DFT results

Q: What does RPBE + transition-state theory with a kT/h prefactor give for an unsaturated bond on a Si atom bonded to three other Si atoms, close to the interface of SiO2 on Si(001), model 3 (0.8 Å into the Si from interface 2, total charge 0, reaction: Si• + NH3 → Si-NH2 + H) (remark: one path at one site in one model; the bonds that change differ from those named; the released atom ends up bonded, not free; the products have a lower arrangement; not checked against measurements)?
A: The zero-point-corrected log10 of the reverse reaction rate in s⁻¹ at 125 °C is 6.5 and the zero-point-corrected log10 of the reverse reaction rate in s⁻¹ at 400 °C is 9.4.

Q: What does HSE06 + transition-state theory with a kT/h prefactor give for a regular Si-Si bond near the SiO2/Si0.75Ge0.25(001) interface with Si0.75Ge0.25 strained to Si (1.5 Å into the Si0.75Ge0.25 from interface 1, total charge 0, reaction: Si-Si + HF → Si-F + H-Si) (remark: one path at one site in one model; more than one step, with one saddle converged; not checked against measurements)?
A: The zero-point-corrected log10 of the reverse reaction rate in s⁻¹ at 125 °C is -9.0 and the zero-point-corrected log10 of the reverse reaction rate in s⁻¹ at 400 °C is 0.2.